* bare anatase TiO2(101), ordered monolayer of the carboxylic acid C12H24O3 (R-COOH → RCOO* + H*, R = 11-hydroxyundecyl, H* on a surface anion), 2.58 molecules per nm², 1 per cell: rev-vdW-DF2 (remark: this kind of calculation missed its lab check; such changes were mostly too negative) change in work function on coating (the step in the vacuum level, with no band bending) -1.26 eV
* uncoated rutile-phase SnO2(110), ordered monolayer of the alcohol C10H5F17O (R-OH → RO* + H*, R = 1H,1H,2H,2H-perfluorodecyl, H* on a surface anion), packing density 3.11 molecules/nm², 2 per supercell: BEEF-vdW on rev-vdW-DF2 geometries (remark: this kind of calculation missed its lab check; sensitive to the slab's thickness; such changes were mostly too negative) change in work function on coating (the step in the vacuum level, with no band bending) 0.16 eV